formula  space group  system  method  remark  result
aqueous-phase displacement of H2O from the [Pt(H2O)4]²⁺ ion by Br⁻ to form [PtBr(H2O)3]⁺  -  -  DLPNO-CCSD(T)/CBS//B3LYP-D4 plus ωB97M-V/SMD solvation with no outer waters  the same calculation in ωB97M-V/SMD missed its lab check; the method's mean absolute error on like measurements is 9.5 log units  log10 of the binding constant at 25 °C 18.1
Al2O3 on cation-terminated In0.5Ga0.5As(001)  -  Al atom (bonded to 4 O at 1.75 to 1.79 Å; 1.9 Å from the defect's centre; 3.3 Å into the amorphous Al2O3 from the interface) at an O vacancy (charge 0; 1.7 Å into the amorphous Al2O3 from the interface) in a stack  HSE06 ΔSCF  atoms' shifts narrowly missed their lab check; one small model of the interface; the alloy is an ordered stand-in; includes a wider rearrangement of the stack; its carriers may lie in a trap of the stack's own; the frozen core made Al's shifts 12% off in test molecules  core-level Al 2p binding-energy shift (relative to the mean line inside the amorphous Al2O3 without the defect) 0.50 eV
diffusion of the pair of substitutional Cl and a vacancy on Co sites in bulk fluorite CoSi2  -  -  RPBE  not checked against measurements; a path might leave an antisite behind  migration barrier 2.36 eV
α-SiO2 (cristobalite) (101) functionalized with 4.9 NH2 groups per nm²  -  etch step (*O)3Si(NH2) + HCl(g) → (*O)3SiCl + NH3(g) (HCl replacing NH2), 1.63 nm² cell  rev-vdW-DF2//r2SCAN+rVV10  not checked against measurements; a proton is already shared or passed in the adsorbed state; the surface is metastable, as it has a lower form  adsorption energy before reaction (negative if bound) -0.70 eV
a-InGaZnO (In:Ga:Zn = 5:1:3)  -  O atom (bonded to 2 In and 1 Ga; 3.40 Å from the defect) at an O vacancy (charge 0; the missing O was bonded to 4 In; nearest metals In at 1.8 Å, In at 1.9 Å, In at 1.9 Å, In at 3.6 Å and In at 3.7 Å)  LAK on r2SCAN geometries  such values missed their lab check; a learned potential made the glass  quadrupole coupling C_Q of ¹⁷O 4.26 MHz
HF2⁻ attack on an Y(OH)2(H2O)-OY(OH)2(H2O) cluster representing Y2O3 with Y–O bond rupture in aqueous medium  -  3 further explicit waters, etchant at 1 mol/L, a path on which the metal first binds the new group  ωB97M-V/C-PCM//B3LYP-D4  this method missed its lab check; the metal has fewer neighbors than in many solids, so may react far more easily than its film; the metal may hold too few waters; ωB97M-V's barriers on metals are below measured ones; forms with a further bridge, which can be much lower, were left out  log10 of the Eyring rate per bond in s⁻¹ (25 °C, 1 mol/L of etchant) 2.4
GaAlAs2 (P-4m2) with Zn on 3.12% of the Al sites (3.4×10²⁰ cm⁻³)  -  ordered alloy, periodic array of neutral dopants, at the undoped r2SCAN lattice, no spin-orbit coupling  r²SCAN  the same calculation in HSE06 missed its lab check  rise of the absorption edge 0.118 eV; optical effective mass of the holes 0.485 m_e; unscreened plasma energy 0.986 eV
RuAl (ruthenium monoaluminide)  Pm-3m  randomly distributed substitutional P on Al sites, 11.8 per 100 lattice sites, or 24% of the Al sites  GGA-PBEsol  -  density of states at the Fermi level 0.49 states/(eV atom)
reactant complex of the gas-phase protolysis Ru(acac)2(CO)2 + HCOOH → Ru(HCOO)(acac)(CO)2 + Hacac  -  singlet; Hacac: acetylacetone (enol), acac: acetylacetonate  ωB97X-D3(BJ)  -  Ru-O distance (bond that the reaction breaks) 2.05 Å; Ru-O Mayer bond order (bond that the reaction breaks) 0.86; H-O distance (bond that the reaction breaks) 1.00 Å; H-O Mayer bond order (bond that the reaction breaks) 0.89; Ru-O distance (bond that the reaction forms) 4.06 Å; Ru-O Mayer bond order (bond that the reaction forms) 0.00
4H-carborundum  -  defect pair of silicon-site titanium and oxygen at an interstitial site, in its lowest form at each charge  HSE  not checked against measurements  lowest principal value of the elastic dipole (positive if it expands the crystal) (charge -2, Fermi level at the valence band top) 18.5 eV; middle principal value of the elastic dipole (positive if it expands the crystal) (charge -2, Fermi level at the valence band top) 19.7 eV; highest principal value of the elastic dipole (positive if it expands the crystal) (charge -2, Fermi level at the valence band top) 26.2 eV
splitting of surface-bound N2H4 into 2 surface-bound NH2 fragments on the (111) face of rhodium already carrying 9.9 CO per square nanometer  -  1.01 nm² cell  r2SCAN+rVV10//rev-vdW-DF2  the same calculation in rev-vdW-DF2 missed its lab check on clean surfaces' barriers; any barrier to entering the layer is left out; the slab's lower magnetic state isn't used  energy of the transition state relative to the gas-phase reactant -1.01 eV
O vacancy near the interface of orthorhombic HfO2(100) on amorphous SiO2  -  5.8 Å into the orthorhombic HfO2 from interface 1, at a site bonded to 3 Hf  HSE  one site in one model; this method missed its lab check  isotropic Hf-177 hyperfine coupling of the atom with the most spin (charge state +1) 174.6 MHz
ferroelectric orthorhombic hafnium dioxide  -  defect pair of hafnium-site silicon and an oxygen vacancy defect, charge -1, spin 1/2, on the O site with 3 Hf at a mean 2.10 Å, about C1 symmetry, nucleus: O with 3 Hf at 2.05 to 2.11 Å, 3.01 Å from the atom with the most spin  r2SCAN on HSE06 geometries  the electron may be partly the host's own; in a test radical the isotropic part was over 25% off the all-electron value  isotropic ¹⁷O hyperfine coupling a -12.3 MHz; axial ¹⁷O hyperfine coupling b (A∥ = a + 2b) -1.65 MHz
MgO  Fm-3m  Ti on Mg's site next to a vacancy of O, charge -1, spin 3/2, about C4v symmetry  PBEsol on HSE06 geometries  not a gapped ground state in this method  net spin on all the Mg atoms 0.54 electrons; net spin on all the O atoms 0.43 electrons; net spin on all the Ti atoms 2.03 electrons
bare Pt(111)  -  Cl atom (in ClF; bonded to F, and to Pt of the surface) of reacted ClF3 (split into ClF (on Pt) and 2 × F (on Pt)), coverage 0.94 per nm²  r2SCAN ΔSCF on r2SCAN+rVV10 geometries  not checked against measurements; other products may be lower  core-level Cl 2p3/2 binding-energy shift (relative to Cl bonded to 3 F in gaseous ClF3, after adding the adsorbate-free surface's work function) -7.54 eV; initial-state part of the Cl 2p3/2 shift (relative to Cl bonded to 3 F in gaseous ClF3, after adding the adsorbate-free surface's work function) -2.91 eV; final-state (screening) part of the Cl 2p3/2 shift (relative to Cl bonded to 3 F in gaseous ClF3, after adding the adsorbate-free surface's work function) -4.63 eV
WO3 glass  -  reaction W-O + HF → W-F + H-O of one molecule with one W-O bond, at one 1.69 Å bond picked as typical, with the attacked W bonded to 6 O, and the leaving O to 1 W  transition-state theory on r2SCAN+rVV10  not checked against measurements; a learned potential made the glass; its cells are open ones, with large voids; the search is unsure in glasses with a metal; the attacked bond doesn't fully break; no tunnelling or back reaction  log10 of the rate constant in s⁻¹ (once the molecule is beside the bond, 400 °C) 4.5; log10 of the rate per bond in s⁻¹ (in equilibrium with the gas at 1 bar, 400 °C) 1.3; log10 of the rate constant in s⁻¹ (once the molecule is beside the bond, 900 °C) 7.5; log10 of the rate per bond in s⁻¹ (in equilibrium with the gas at 1 bar, 900 °C) 3.2
clean Cu(100) surface  -  O atom (bonded to H and O, and to Cu of the surface; one of 2 alike) of intact adsorbed H2O2, coverage 0.99 per nm²  RPBE ΔSCF on r2SCAN+rVV10 geometries  at best metastable, as a reacted form is lower  core-level O 1s binding energy (from the Fermi level, calibrated to one measured line) 532.21 eV
ZnTe  F-43m  Al on Zn's site next to N on Te's site, charge 0, C3v symmetry, local vibrational mode: the highest of 4 found about its light atoms, shared by the defect's Al and N  r²SCAN  further local modes may be missing  harmonic wavenumber 646 cm-1; harmonic wavenumber (64-site cell, one k-point) 650 cm-1; harmonic wavenumber (¹⁵N in place of ¹⁴N at the defect's N) 630 cm-1
NbC (niobium(IV) carbide)  Fm-3m  silver diffusion by exchange with a vacancy, on Nb's site, paired with a vacancy of Nb  optB86b-vdW on r2SCAN geometries  not checked against measurements; an upper bound; activation energies built on it missed their lab check  migration barrier (in all three dimensions) 3.55 eV; top of the highest hop in which the guest moves (above the lowest guest-vacancy pair) 2.45 eV
borosilicate glass with four B to 15 Si (modelled as Si30B8O72)  -  reaction Si-O + HCl → Si-Cl + H-O of one molecule with one Si-O bond, at one 1.62 Å bond picked for a low transition state, with the attacked Si bonded to 4 O, and the leaving O to 1 B and 1 Si at an angle of 136° to the bond  r2SCAN on r2SCAN+rVV10 geometries  barely checked against measurements; the glass is a bond-switching model; probably about 0.2 eV too low, to judge by coupled cluster on molecules  transition-state energy (relative to the free gas and the empty glass) 1.01 eV; activation barrier (from the molecule's lowest state beside the bond) 1.09 eV
Au (gold)  Fm-3m  iridium diffusion by exchange with a vacancy, on Au's site, paired with a vacancy of Au  PBEsol on r2SCAN geometries  not checked against measurements  migration barrier (in all three dimensions) 1.72 eV; top of the highest hop in which the guest moves (above the lowest guest-vacancy pair) 1.72 eV; solute-vacancy binding energy (positive if they attract) 0.01 eV
amorphous Si3N4 with 4.3 NH2 and 4.3 NH per nm²  -  etch step (*N)2(*NH)Si(NH2) + HF(g) → (*N)2(*NH)SiF + NH3(g) (HF replacing NH2, with a neighbouring group of the surface as the proton's relay), at the Si that starts bonded to N at 1.71, N at 1.71, N at 1.81 and N at 1.85 Å, whose 1.71 Å bond breaks, 1.16 nm² cell  rev-vdW-DF2//r2SCAN+rVV10  r2SCAN+rVV10 missed its lab check on barriers; its edge-sharing tetrahedra may be unusually reactive; one patch of a glass that a learned potential made; one site of one small amorphous model; other bonds change too; the surface is metastable, as it has a lower form  reverse barrier (from the adsorbed products) 1.50 eV
SiH3N(CH3)2 adsorbed on Si-terminated MnP-type RhSi(011) (axes b < a < c) precovered with 3.8 CH2CHCH2 per nm²  -  1.58 nm² cell  RPBE//rev-vdW-DF2  the same calculation in rev-vdW-DF2 missed its lab check on clean surfaces; the layer rearranges into a higher form than its reference, and a lower one may exist; an adsorbed state may be short-lived; it may split as it lands; the layer has a lower arrangement that the search missed  adsorption energy (negative if bound) 0.28 eV; change in adsorption energy from the clean surface (positive if weaker) 0.90 eV
oxidation of the Si–H bond in the silicon cluster model Si(SiH3)2(OH)–H by aqueous H2O2  -  3 further explicit waters, etchant at 1 mol/L, multistep oxidation  PBE0-D3(BJ)/SMD//B3LYP-D4  this method missed its lab check; in ωB97M-V/SMD it lies below a neighboring minimum, so is no barrier from that side  Gibbs energy of the first transition state relative to the separated reactants (Si-O forms and H transfer, 25 °C) 66.0 kJ/mol
added carbon atom in amorphous Mo2C  -  in one cell, at the highest saddle of the easiest endless path, with nearby atoms C 1.41, Mo 2.02, Mo 2.11, Mo 2.22, Mo 2.32, Mo 2.46 Å away, without zero-point energy  r²SCAN  not checked against measurements; exchange with the host's own atoms wasn't searched, and may be easier; for H in metallic glasses such barriers are mostly above the measured ones; a learned potential made the glass  activation energy of permeation (per atom, from diamond) 2.38 eV
reaction of aqueous F⁻ and NH4⁺ with Si(SiH3)2(OH)-H that breaks its Si-H bond (a cluster representing silicon)  -  3 further explicit waters, etchant at 1 mol/L, its parts already together, associative path  r2SCAN-D4/SMD//B3LYP-D4  this method missed its lab check; the change with temperature is unreliable  log10 of the Eyring rate per bond in s⁻¹ (80 °C, 1 mol/L of preassociated etchant) 3.5
adsorbed Al(C2H5)2I splitting into adsorbed Al(C2H5)I and C2H5 on the η2-CuAl(001) slab (Al/Cu-terminated, axes b < c < a)  -  -  harmonic transition-state theory on rev-vdW-DF2  this method missed its lab check on barriers  log10 of the forward rate constant in s⁻¹ (200 °C) 11.2; log10 of the forward rate constant in s⁻¹ (300 °C) 11.5; log10 of the forward rate constant in s⁻¹ (400 °C) 11.7; log10 of the backward rate constant in s⁻¹ (300 °C, per site at unit coverages) 9.3; log10 of the reaction probability per collision from the gas (300 °C) 0.0
rutile stannic oxide  P42/mnm  tin-site osmium, charge +1, spin 3/2, about D2h symmetry, nucleus: O with 3 Sn at 2.05 to 2.07 Å, 4.24 Å from the atom with the most spin, mean of 8 alike  r2SCAN on HSE06 geometries  -  quadrupole coupling eQVzz/h of ¹⁷O 6.40 MHz; net spin on the atom (in its Voronoi cell) 0.004 electrons
cubic boron monoarsenide  -  cobalt at an interstitial site, charge +1, 2 unpaired electrons, no free-carrier scattering, 1e20 defects/cm³  PBEsol (partly with r2SCAN force constants) + T-matrix and Boltzmann transport  the same calculation in r2SCAN missed its lab check on dopants that give free carriers; leaves out scattering by the defect's spin or reorientation; from a small supercell, whose images affect the defect strongly  mean phonon-defect scattering rate from the force-constant change alone (1.5 THz) 0.035 ns⁻¹; mean phonon-defect scattering rate from the force-constant change alone (2 THz) 0.15 ns⁻¹; mean phonon-defect scattering rate from the force-constant change alone (3 THz) 2.1 ns⁻¹; mean phonon-defect scattering rate from the force-constant change alone (4 THz) 45 ns⁻¹; mean phonon-defect scattering rate from the force-constant change alone (6 THz) 71 ns⁻¹; mean phonon-defect scattering rate from the force-constant change alone (8 THz) 59 ns⁻¹
zinc-blende GaAs  F-43m  As on Ga's site next to S on As's site, charge +1, atom: S with 3 Ga at 2.35 to 2.36 Å, part of the defect  HSE06 ΔSCF on r2SCAN geometries  such values missed their lab check, which had only other elements; one k-point can split like atoms by about 0.3 eV  core-level S 2p binding-energy shift (relative to S on As's site at charge +1) -0.88 eV
SiH3SiHSiH3–H bond-breaking step Si3H8* → SiH3SiHSiH3* + H* on Si-terminated NbSi2(10-12) with 7.8 CH3 nm⁻² preadsorbed  -  1.53 nm² cell  r2SCAN+rVV10//rev-vdW-DF2  not checked against measurements; the surface itself rearranges; it may split as it lands; the layer rearranges into a higher form than its reference, and a lower one may exist; an adsorbed state may be short-lived; may include a further rebuilding of the surface  reaction energy (each species adsorbed separately) 0.44 eV
surface reaction CH3OH_ads → CH3O_ads + H_ads on Mo(110) with 2.9 × 10¹⁴ cm⁻² of preadsorbed (CH3)3CN  -  1.75 nm² cell  optB88-vdW//rev-vdW-DF2  not checked against measurements  reaction energy (each species adsorbed separately) -1.64 eV